Within r²SCAN, Au3PO4 (space group #15) is found to have a calculated band gap of 1.5 eV.

Within HSE06, MgPt3O6 (space group Cmmm) is found to have a calculated band gap of 1.3 eV.